r2SCAN run on HfB2 (0001) (space group No. 191), structure type: AlB2, slab: 17.4 Å, cell: 1×1 (relaxed), plane spacing at cut: 1.74 Å, terminations: B and Hf (opposite sides), face: B-terminated, site: Hf, depth below outermost atom: 1.62 Å (remark: r2SCAN probably overstates the clean faces' magnetism) finished: outward displacement from the ideal bulk position = 0.04 angstrom, in-plane shift Δr_∥ from the bulk lattice site = 0.00 angstrom, Bader effective charge Q = 1.72 e, closest Hf-B contact = 2.427 angstrom, atomic moment μ_at = 0.00 Bohr magnetons
r2SCAN run on CoSi (100) (space group No. 198), B20 structure, 17.5 Å slab, relaxed in the 1×1 cell, cut between atomic planes 1.28 Å apart, with Co and Si outermost on both sides, for the outermost Si atom (remark: r2SCAN probably overstates the clean faces' magnetism) finished: outward displacement from the ideal bulk position = -0.01 angstrom, in-plane shift Δr_∥ from the bulk lattice site = 0.12 angstrom, Bader effective charge Q = 0.29 e, closest Si-Co contact = 2.329 angstrom, atomic moment μ_at = 0.03 Bohr magnetons
PBEsol run on RuAl (space group No. 221), kink in the [1-11]-directed step bounding the (110) terrace, unreconstructed (10 7 -2) vicinal slab, 12.0 Å between kinks, 8.9 Å terraces, kink with a surplus of 0.5 Al atoms relative to the crystal and its terraces, average of all 10-fold coordinated Al (neighbours within 3.09 Å) finished: outward displacement from the bulk position normal to the vicinal surface = -0.03 angstrom, mean signed deviation of bond lengths from their bulk values = -0.5 %
r2SCAN run on ZrSi2 (100) (space group No. 63), C49 structure, axes c < a < b, 16.6 Å slab, relaxed in the 1×1 cell, a cut that shares one atomic plane's atoms between the two sides, with 1 Zr and 1 Si per cell outermost on one side and 1 Zr and 3 Si per cell on the other, on the side cut with 1 Zr and 3 Si per cell outermost, for the outermost Si atom (remark: r2SCAN probably overstates the clean faces' magnetism) finished: outward displacement from the ideal bulk position = 0.28 angstrom, in-plane shift Δr_∥ from the bulk lattice site = 0.33 angstrom, Bader effective charge Q = -0.59 e, minimum Si-Si distance = 2.306 angstrom, atomic moment μ_at = 0.00 Bohr magnetons
r2SCAN run on Zn (space group P63/mmc), (11-20) surface, 15.7 Å slab, relaxed in the 1×1 cell, cut between atomic planes 1.30 Å apart, on one of the slab's two faces, for the Zn atom 0.02 Å below the outermost atom (remark: may depend on the slab's thickness) finished: outward displacement from the ideal bulk position = -0.26 angstrom, in-plane shift Δr_∥ from the bulk lattice site = 1.22 angstrom, Bader effective charge Q = 0.01 e, minimum Zn-Zn distance = 2.459 angstrom